Computed values

Formula, Space group, Case, Functional, Result
diindium triselenide (In2Se3), #5, -, r2SCAN+rVV10, magnetic moment 0.00 μB per atom
LaY(BO3)2, #31, -, DFT-r2SCAN, formation enthalpy -3.32 eV per atom
Ag3O, P-31m, (20-21) surface, DFT-r2SCAN, surface energy per unit area 0.96 J/m2
zircon-type calcium chromate, -, -, r2SCAN+rVV10, shear modulus of elasticity 31 GPa; modulus of elasticity 83 GPa